Computed values

Mn₂PBr in #160 by LDA (remark: doubtful) => average DOS within approximately ±0.2 eV of the Fermi level 0.474 states/eV per atom, spin polarization near the Fermi level -30.54 %
La₂NiAlO₆ in #123 by PBE => average DOS within approximately ±0.2 eV of the Fermi level 0.104 states/eV per atom, spin polarization near the Fermi level 1.07 %
B2 TiRu in #221 by LDA => average DOS within approximately ±0.2 eV of the Fermi level 0.275 states/eV per atom
Pb₃GeSn₂ in #8 by LDA => average DOS within approximately ±0.2 eV of the Fermi level 0.134 states/eV per atom
ZrCl3 in P63/mcm, +2% biaxial strain in the (11-20) plane by r2SCAN+rVV10 (remark: doubtful) => average DOS within approximately ±0.2 eV of the Fermi level 0.287 states/eV per atom
Cu (copper) in #225, under 6 GPa by BLYP => average DOS within approximately ±0.2 eV of the Fermi level 0.286 states/eV per atom, mean Fermi speed 11.56 10⁵ m/s
SnSi3C2Ge2 in Cm, +2% uniaxial strain along [001], other dimensions held by PBE => average DOS within approximately ±0.2 eV of the Fermi level 0.112 states/eV per atom
GeGa₂S₄ in #166, under 4 GPa by rev-vdW-DF2 => average DOS within approximately ±0.2 eV of the Fermi level 0.148 states/eV per atom